DFT results

PET-OMat-S (machine-learned potential) gives Ti3Au2In in P4/mmm, tetragonal (at p = 16 GPa) a volume of 16.0 Å³ per atom.